Simulation summary

[r²SCAN] Dy5Si2B8 [P4/mbm], (001) surface: adsorption energy of whole CH4 in r2SCAN = -0.11 eV
[r²SCAN] Ta4CoGe [P4/mcc, no. 124]: bulk modulus = 222 GPa
[r²SCAN] wolframite-type gallium orthotantalate: volume = 10.6 Å³/atom
[HSE06] AgZn2GaO4 [I-42m]: computed band gap = 1.65 eV
[r²SCAN] PrMg2Ni7Al2 [R-3m, no. 166]: shear modulus = 65 GPa, Young's modulus = 165 GPa
[r2SCAN+rVV10] In4SbSe3 [I4/mmm, no. 139]: volume = 25.4 Å³/atom
[r²SCAN] Sr2SiTe2Se2 [P2_1/m, no. 11]: computed least direct gap = 1.68 eV
[r²SCAN] Ti3Mo3B4 [Amm2, no. 38]: shear modulus = 194 GPa, Young's modulus = 463 GPa